Simulation summary

| crystal | space group | theory | remark | alloy formation enthalpy from the F-43m parent compounds MgTe and MgS [meV/atom] |
|---|---|---|---|---|
| Mg3Te2S | Cc | LDA | doubtful: it includes the strain energy of another functional's geometry | 21.35 |